formula; space group; method; result
orthorhombic SrCa2WN4; Pmn2_1, No. 31; PET-MAD-S 1.6 (machine-learned potential); lowest q = 0 optical phonon frequency ν_opt (minus sign if imaginary) 80.14 1/cm
Cd3Mg4SSe6; Cm; DFT (PBEsol); average volume per atom 26 Å3/atom